{"compound": "Ir", "space_group": "Fm-3m", "system": "C_i-F_Ir defect pair (F off-center), supercell of 108 sites, d(C–F) = 2.44 Å, no host neighbors in common, CN(C–Ir) = 5, CN(F–Ir) = 3", "method": "RPBE on rescaled r2SCAN geometries", "remark": "not checked against measurements; may include binding to the vacancy beside F; the interaction reaches far, so further shells and periodic images may matter", "binding energy of the complex (positive if association is favoured) [eV]": 0.961}
{"compound": "amorphous 1:2:1 indium-gallium-zinc oxide", "system": "Zn atom (bonded to 5 O; 3.04 Å from the defect) at an O vacancy holding one H (charge +1; as H on metal; the missing O was bonded to 1 In, 1 Ga and 1 Zn; nearest metals Ga at 1.8 Å, Zn at 2.3 Å, In at 2.6 Å, Ga at 3.2 Å and Zn at 3.3 Å)", "method": "LAK on r2SCAN geometries", "remark": "such values missed their lab check; a learned potential made the glass", "C_Q (e²qQ/h) of ⁶⁷Zn [MHz]": 21.9}
{"compound": "MgBr2 on ZrSe2 (antiparallel heterobilayer, AbC AcB stacking)", "system": "stacking listed bottom to top, anions in uppercase, layers strained to a common in-plane lattice constant", "method": "rev-vdW-DF2", "remark": "not checked against measurements", "calculated bandgap [eV]": 0.5}
{"compound": "TiN(001)/m-HfO2(010)/TiN(001) stack", "system": "N atom (bonded to 5 Ti at 2.09 to 2.21 Å and 1 Hf at 2.16 Å; 3.0 Å from the defect's centre; in the electrode's outer plane) at F on N's site (in the electrode's outer plane) in a stack", "method": "r2SCAN ΔSCF", "remark": "atoms' shifts narrowly missed their lab check; one small model of the interface; the stack has a lower, rebuilt form", "Fermi-level-referenced N 1s binding energy (calibrated with one measured line) [eV]": 397.38, "N 1s BE shift vs. the mean BE inside the defect-free electrode [eV]": 0.35}